First-principles data

Calculations on Pt(MeCp)Me3 adsorbed on amorphous InGaZnO4 with 6.9 OH per nm² (coverage 0.86 per nm², intact) with r²SCAN+rVV10 (remark: partly dissociated, with a bond stretched by over 18%; one small patch, and a learned potential made the glass; the surface is metastable, as it has a lower form; a bond of the surface opens) yield a change in vacuum level on adsorption of -0.09 eV. Calculations on Si$_2$H$_6$ on anatase TiO$_2$(101) with a fluorinated surface of 5.2 terminal F and 5.2 bridging F per nm² (molecularly adsorbed at 0.86 per nm²) with r²SCAN+rVV10 (remark: at best metastable, as a reacted form is lower in r2SCAN+rVV10) yield a change in vacuum level on adsorption of -0.06 eV.